First-principles data

Formula; Symmetry; Theory; Result
rhombohedral CrRb3Cl6; R-3c, #167; r2SCAN+U+rVV10; "per-axis rms displacement of Rb atoms from equilibrium at 0 K 0.055 angstrom; per-axis rms displacement of Cr atoms from equilibrium at 0 K 0.046 angstrom; per-axis rms displacement of Cl atoms from equilibrium at 0 K 0.062 angstrom"
orthorhombic SrGeOS; Pbcm, #57; DFT (r2SCAN); "per-axis rms displacement of Sr atoms from equilibrium at 0 K 0.043 angstrom; per-axis rms displacement of Ge atoms from equilibrium at 0 K 0.043 angstrom; per-axis rms displacement of O atoms from equilibrium at 0 K 0.061 angstrom; per-axis rms displacement of S atoms from equilibrium at 0 K 0.055 angstrom"
cubic Ta2Ga2Cu3CaO12; Pn-3, #201; DFT (r2SCAN); "per-axis rms displacement of Ca atoms from equilibrium at 0 K 0.051 angstrom; per-axis rms displacement of Cu atoms from equilibrium at 0 K 0.039 angstrom; per-axis rms displacement of Ga atoms from equilibrium at 0 K 0.035 angstrom; per-axis rms displacement of Ta atoms from equilibrium at 0 K 0.026 angstrom; per-axis rms displacement of O atoms from equilibrium at 0 K 0.053 angstrom"
cubic MnCa6O8; Fm-3m, #225; r2SCAN+U; "per-axis rms displacement of Ca atoms from equilibrium at 0 K 0.045 angstrom; per-axis rms displacement of Mn atoms from equilibrium at 0 K 0.035 angstrom; per-axis rms displacement of O atoms from equilibrium at 0 K 0.055 angstrom"
triclinic PbLiP3O9; P-1, #2; DFT (r2SCAN); "per-axis rms displacement of Li atoms from equilibrium at 0 K 0.091 angstrom; per-axis rms displacement of Pb atoms from equilibrium at 0 K 0.037 angstrom; per-axis rms displacement of P atoms from equilibrium at 0 K 0.043 angstrom; per-axis rms displacement of O atoms from equilibrium at 0 K 0.063 angstrom"
trirutile Ta2NiO6; -; r2SCAN+U; "per-axis rms displacement of Ni atoms from equilibrium at 0 K 0.039 angstrom; per-axis rms displacement of Ta atoms from equilibrium at 0 K 0.030 angstrom; per-axis rms displacement of O atoms from equilibrium at 0 K 0.053 angstrom"
tetragonal ZrHfON2; I4mm, #107; DFT (r2SCAN); "per-axis rms displacement of Hf atoms from equilibrium at 0 K 0.028 angstrom; per-axis rms displacement of Zr atoms from equilibrium at 0 K 0.032 angstrom; per-axis rms displacement of O atoms from equilibrium at 0 K 0.070 angstrom; per-axis rms displacement of N atoms from equilibrium at 0 K 0.052 angstrom"
monoclinic CaSeO4·2H2O; C2/c, #15; r2SCAN+rVV10; "per-axis rms displacement of Ca atoms from equilibrium at 0 K 0.051 angstrom; per-axis rms displacement of H atoms from equilibrium at 0 K 0.146 angstrom; per-axis rms displacement of Se atoms from equilibrium at 0 K 0.039 angstrom; per-axis rms displacement of O atoms from equilibrium at 0 K 0.071 angstrom"
cubic VRh3S4; P-43m, #215; DFT (r2SCAN); "per-axis rms displacement of Rh atoms from equilibrium at 0 K 0.045 angstrom; per-axis rms displacement of V atoms from equilibrium at 0 K 0.039 angstrom; per-axis rms displacement of S atoms from equilibrium at 0 K 0.052 angstrom"
hexagonal SrBaAs2; P-62m, #189; r2SCAN+rVV10; "per-axis rms displacement of Ba atoms from equilibrium at 0 K 0.040 angstrom; per-axis rms displacement of Sr atoms from equilibrium at 0 K 0.044 angstrom; per-axis rms displacement of As atoms from equilibrium at 0 K 0.046 angstrom"
tetragonal RhZnCuF6; P42nm, #102; DFT (r2SCAN); "per-axis rms displacement of Cu atoms from equilibrium at 0 K 0.047 angstrom; per-axis rms displacement of Zn atoms from equilibrium at 0 K 0.043 angstrom; per-axis rms displacement of Rh atoms from equilibrium at 0 K 0.034 angstrom; per-axis rms displacement of F atoms from equilibrium at 0 K 0.065 angstrom"
chalcopyrite SnCdAs2; I-42d, #122; r2SCAN+rVV10; "per-axis rms displacement of Cd atoms from equilibrium at 0 K 0.047 angstrom; per-axis rms displacement of Sn atoms from equilibrium at 0 K 0.040 angstrom; per-axis rms displacement of As atoms from equilibrium at 0 K 0.044 angstrom"
cubic BiAuBa2; Fm-3m, #225; r2SCAN+rVV10; "per-axis rms displacement of Ba atoms from equilibrium at 0 K 0.044 angstrom; per-axis rms displacement of Au atoms from equilibrium at 0 K 0.052 angstrom; per-axis rms displacement of Bi atoms from equilibrium at 0 K 0.038 angstrom"
monoclinic BiGa2AlB4O12; C2, #5; DFT (r2SCAN); "per-axis rms displacement of Bi atoms from equilibrium at 0 K 0.031 angstrom; per-axis rms displacement of Ga atoms from equilibrium at 0 K 0.035 angstrom; per-axis rms displacement of Al atoms from equilibrium at 0 K 0.043 angstrom; per-axis rms displacement of B atoms from equilibrium at 0 K 0.050 angstrom; per-axis rms displacement of O atoms from equilibrium at 0 K 0.054 angstrom"
rhombohedral Ag3K3As2; R-3m, #166; r2SCAN+rVV10; "per-axis rms displacement of K atoms from equilibrium at 0 K 0.068 angstrom; per-axis rms displacement of Ag atoms from equilibrium at 0 K 0.046 angstrom; per-axis rms displacement of As atoms from equilibrium at 0 K 0.047 angstrom"
Zr2Cu2In; P42/mnm; DFT (r2SCAN); "per-axis rms displacement of Zr atoms from equilibrium at 0 K 0.037 angstrom; per-axis rms displacement of Cu atoms from equilibrium at 0 K 0.042 angstrom; per-axis rms displacement of In atoms from equilibrium at 0 K 0.037 angstrom"
monoclinic SnMg3Te4; P2/c, #13; r2SCAN+rVV10; "per-axis rms displacement of Mg atoms from equilibrium at 0 K 0.069 angstrom; per-axis rms displacement of Sn atoms from equilibrium at 0 K 0.044 angstrom; per-axis rms displacement of Te atoms from equilibrium at 0 K 0.042 angstrom"
cubic PbRb2Cl6; Fm-3m, #225; r2SCAN+rVV10; "per-axis rms displacement of Rb atoms from equilibrium at 0 K 0.061 angstrom; per-axis rms displacement of Pb atoms from equilibrium at 0 K 0.038 angstrom; per-axis rms displacement of Cl atoms from equilibrium at 0 K 0.070 angstrom"
Y2Zn17; R-3m; DFT (r2SCAN); "per-axis rms displacement of Y atoms from equilibrium at 0 K 0.039 angstrom; per-axis rms displacement of Zn atoms from equilibrium at 0 K 0.046 angstrom"
ErSF; P4/nmm; DFT (r2SCAN); "per-axis rms displacement of Er atoms from equilibrium at 0 K 0.031 angstrom; per-axis rms displacement of S atoms from equilibrium at 0 K 0.046 angstrom; per-axis rms displacement of F atoms from equilibrium at 0 K 0.058 angstrom"
rhombohedral BiRbF6; R-3, #148; DFT (r2SCAN); "per-axis rms displacement of Rb atoms from equilibrium at 0 K 0.056 angstrom; per-axis rms displacement of Bi atoms from equilibrium at 0 K 0.038 angstrom; per-axis rms displacement of F atoms from equilibrium at 0 K 0.077 angstrom"
monoclinic CoLiPO4; C2/c, #15; r2SCAN+U; "per-axis rms displacement of Li atoms from equilibrium at 0 K 0.089 angstrom; per-axis rms displacement of Co atoms from equilibrium at 0 K 0.041 angstrom; per-axis rms displacement of P atoms from equilibrium at 0 K 0.039 angstrom; per-axis rms displacement of O atoms from equilibrium at 0 K 0.055 angstrom"
telluronevskite (Bi3TeSe2); -; r2SCAN+rVV10; "per-axis rms displacement of Bi atoms from equilibrium at 0 K 0.039 angstrom; per-axis rms displacement of Te atoms from equilibrium at 0 K 0.041 angstrom; per-axis rms displacement of Se atoms from equilibrium at 0 K 0.046 angstrom"
rhombohedral Y3K4SbSe8; R-3m, #166; r2SCAN+rVV10; "per-axis rms displacement of K atoms from equilibrium at 0 K 0.061 angstrom; per-axis rms displacement of Y atoms from equilibrium at 0 K 0.041 angstrom; per-axis rms displacement of Sb atoms from equilibrium at 0 K 0.041 angstrom; per-axis rms displacement of Se atoms from equilibrium at 0 K 0.044 angstrom"